Simulation summary

| crystal | system | method | remark | result |
|---|---|---|---|---|
| wurtzite-type Al0.75Sc0.25N with magnesium substituted on 2.08% and hafnium on 2.08% of the cation sites | stress-free, Al34Sc12HfMgN48 SQS supercell, one configuration | PBEsol | - | longitudinal sound speed along c at open circuit 8.66 km/s |
| (111) surface of silicon with every outermost atom terminated by a single hydrogen atom | etch step (*Si)GeH3 + H2O(g) → *SiH + GeH3(OH)(g) (H2O breaking the last Ge-Si back bond), simulation box with 1.15 nm² in-plane area | transition-state theory on HSE06-D3(BJ)//r²SCAN+rVV10 | r2SCAN+rVV10 missed its lab check on barriers | log10 of the rate of crossing the barrier in s⁻¹ (from the gas at 1 Torr, per free site, 25 °C) -27.0; log10 of the rate of crossing the barrier in s⁻¹ (from the gas at 1 Torr, per free site, 250 °C) -14.5; log10 of the rate of crossing the barrier in s⁻¹ (from the gas at 1 Torr, per free site, 600 °C) -7.8; log10 of the rate constant of crossing the barrier in s⁻¹ (from the adsorbed state, 25 °C) -21.0 |